Calculated properties

crystal & symmetry & case & functional & calculated electronic band gap [eV] & experimental value \\
\hline
tetragonal TiMoRu2 & P4/mmm, #123 & uniaxial [001] strain of +3%, laterally clamped & PBE & 0.00 & - \\
MgZnO2 & P3m1 & +1.6% uniaxial strain along [0001] & HSE06@PBE & 3.25 & Mg0.5Zn0.5O (alloy): band gap 4.5 eV (film) \\